Compound, Method, Remark, Lattice contribution to thermal conductivity at 300 K including boundary scattering with Lb = 20 nm [W/(m·K)], Lattice contribution to thermal conductivity at 300 K including boundary scattering with Lb = 100 nm [W/(m·K)], Lattice contribution to thermal conductivity at 300 K including boundary scattering with Lb = 1000 nm [W/(m·K)]
3C-carborundum, r²SCAN + Boltzmann transport (3- and 4-phonon and isotope scattering), only informally compared with measurements, 37.9, 114, 281